compound & space group & system & functional & result \\
\hline
Sn₄Ni₄Ca₃ & I4̄3m & neutral Ni-site vacancy (VNi), 33-atom cell & r²SCAN+rVV10 & DOS within ~0.4 eV of E_F 0.578 states/eV per atom \\
Sb₆STe₈ & Cm & - & rVV10 & Voigt–Reuss–Hill shear modulus 18.71 GPa; Young's modulus E in the Hill approximation 47.34 GPa; Voigt-Reuss-Hill Poisson ratio ν_VRH 0.265 \\